Simulation summary

At the DFT (r2SCAN) level, BePbSeS in Pmm2 shows an electronic DOS in a window of about ±0.2 eV centered on the Fermi energy of 0.039 states/eV per atom.

According to PW91, Zr2Ti2Si3Ge in Pm (+2.4% biaxial strain in the (100) plane) has an electronic DOS in a window of about ±0.2 eV centered on the Fermi energy of 0.396 states/eV per atom.

According to PET-OMat-S+D3(BJ) (machine-learned potential), TiSi2O6 in No. 21 (+3% biaxial strain in the (001) plane) has a mean atomic volume of 16 Å3/atom.

At the HSE06@PBE level, calcite-type InBO3 in No. 167 (-1.5% biaxial strain in the (10-10) plane) shows a theoretical Eg^dir of 5.258 eV.

At the DFT-PBEsol level, ordered W0.75Mo0.25O3 in No. 25 shows a d_max from Mo to its first coordination shell of 1.892 angstrom.

At the HSE06@PBE level, magnesium thallium aluminum chloride (Mg2TlAlCl8) in No. 65 shows a theoretical Eg^dir of 4.913 eV.

According to DFT (LDA), L12 TaRh3 has an electronic DOS in a window of about ±0.2 eV centered on the Fermi energy of 0.518 states/eV per atom and a mean Fermi speed of 5.456 10⁵ m/s.

According to DFT-PBE, vanadium tungsten titanium oxide (V2WTiO8) in No. 6 has a total magnetic moment per atom of 0.3 μ_B/atom.